First-principles data

Within CCSD(T)//ωB97X-D3(BJ), the vapor-phase conversion of ZnCl2 and SiH2Cl2 into ZnHCl and SiHCl3 by exchange of ligands (remark: not checked against measurements; its basis overbinds saddles with such heavy atoms, so the barrier is probably too low) is found to have an enthalpy barrier at 298 K with respect to the free reactants on the singlet potential energy surface of 80.0 kJ/mol. Within r2SCAN+rVV10, the etch step (*Ge)2(*GeH)GeF + HF(g) + NH3(g) → (*Ge)(*GeH)GeF2 + *GeH + NH3(g) (HF breaking the Ge-Ge back bond, with NH3 as the proton's relay) on Ge(100)-2×1 with the dangling bond of every dimer atom saturated by one H (1.28 nm² cell) (remark: its k-points omit Γ, so the gap may be too wide) is found to have a theoretical band gap of the thin slab before the reaction step, including surface states of 1.39 eV and a theoretical post-step slab gap (thin slab, incl. surface states, free of gaseous products) of 1.42 eV. Within PBE0-D3(BJ), the gas-phase reaction MoFCl5 → MoCl5 + F is found to have a Mo-F bond length to the leaving ligand in the reactant of 1.845 angstrom, a total Wiberg-Mayer bond order to the leaving ligand of 0.76, a reciprocal of the compliance constant of the bond that breaks of 386 N/m, a sum of Bader atomic charges over the leaving ligand in the reactant of -0.56 e and a non-ZPE-corrected dissociation energy to fragments in their unrelaxed geometries of 351 kJ/mol. the aqueous oxidation of the Si-As bond of Si(OH)3-AsH2 (a cluster model of arsenic-doped silicon) by H2O2 (3 further explicit waters, etchant at 1 mol/L, multistep oxidation) was studied in B3LYP-D4/C-PCM (remark: this method missed its lab check), where its rise in G at 25 °C evaluated between the same two points as the ωB97M-V barrier equals 85.4 kJ/mol. Within r2SCAN, an interstitial O2 molecule in amorphous In-Ga-Zn oxide (In:Ga:Zn = 4:1:1) (at a site beside a void where it rests at charge 0 as a triplet O2 molecule, with O bonded to no metal, and O bonded to no metal, Fermi level at the conduction band minimum, against O2 gas) (remark: a learned potential made the glass; not checked against measurements, and a related check on crystals missed; without dispersion; one site in one model) is found to have a formation energy in charge state 0 of 0.82 eV, a formation energy in charge state -1 of 0.38 eV and a formation energy in charge state -2 of -0.23 eV. A complex of H in an interstitial position and a N monovacancy in wurtzite aluminum nitride (charge 0, Cs symmetry, local vibrational mode: the highest of 3, an asymmetric Al-H-Al stretch) was studied in r2SCAN (remark: rough, as the stretch pulls hard on its neighbours), where its H→D isotope shift of the defect's harmonic vibrational frequency equals -634.2 cm^-1 and its ν(H)/ν(D) (harmonic, H → D at the defect) equals 1.403. WOCl3⁻(g) → WOCl2(g) + Cl⁻(g) was studied in ωB97M-V//ωB97X-D3(BJ) (remark: not checked against measurements; a ground state's spin is unsure), where its energy change on dissociation at 0 K equals 2.68 eV. the product complex of the gas-phase ligand exchange Ru(Me-amd)2(CO)2 + Si2H6 → RuH(Me-amd)(CO)2 + CH3NC(CH3)N(CH3)SiH2SiH3 (singlet; Me-amd: N,N'-dimethylacetamidinate) was studied in ωB97X-D3(BJ), where its ruthenium–nitrogen distance for the bond that the reaction cleaves equals 3.94 angstrom, its Mayer bond order for the ruthenium–nitrogen bond that undergoes cleavage in the reaction equals 0.00, its silicon–hydrogen distance for the bond that the reaction cleaves equals 4.14 angstrom, its Mayer bond order for the silicon–hydrogen bond that undergoes cleavage in the reaction equals 0.00, its distance between the Ru and H atoms that become bonded in the reaction equals 1.60 angstrom and its Mayer bond order (MBO) of the Ru–H bond created during the reaction equals 0.88. Within r2SCAN, an O atom (bonded to 2 In, 1 Ga and 1 Zn; 3.04 Å from the defect) at interstitial H (charge -1; as H on metal; nearest metals Zn at 1.8 Å, In at 1.8 Å, Ga at 2.3 Å, Zn at 2.6 Å and In at 3.5 Å) in non-crystalline In–Ga–Zn oxide with [In]:[Ga]:[Zn] = 3:1:2 (remark: not checked against measurements; a learned potential made the glass; usually not the lowest form at this charge; without the cell's charged background, about 0.2 eV higher per unit of positive charge; with the core hole its sign may differ) is found to have an O 1s binding energy shift in the initial-state approximation, relative to the O mean in the pristine film of 0.43 eV and an O 1s binding energy shift in the initial-state approximation, relative to the same atom without the defect of 0.17 eV. Within HSE06+rVV10 on r2SCAN+rVV10 geometries, one Au atom on unsupported monolayer h-BN with one missing B atom (remark: the same calculation in r2SCAN+rVV10 missed its lab check) is found to have a binding energy at the most stable site, relative to the free atom (positive = bound) of 3.84 eV, a penetration transition-state energy vs. free atom of -3.01 eV, a lowest-energy-site energy with respect to an adatom on the pristine monolayer of -3.52 eV and a transition-state energy for passing through the sheet, relative to an adatom on the pristine sheet of -2.69 eV. P on O's site in α-Al2O3 (R-3c) (charge -1, atom: O with 4 Al at 1.79 to 2.16 Å, 2.8 Å from the defect) was studied in HSE06 ΔSCF on r2SCAN geometries (remark: such values missed their lab check), where its O 1s core-level shift relative to the perfect crystal equals -1.12 eV. Within HSE06 on r2SCAN geometries, an In atom (bonded to 5 O at 2.08 to 2.31 Å) in amorphous InGaZnO4 of low density (4.75 g/cm³) (defect-free, quenched sample 4) (remark: such values missed their lab check, which had only other elements; a learned potential made the glass) is found to have a ¹¹⁵In C_Q of 302 MHz.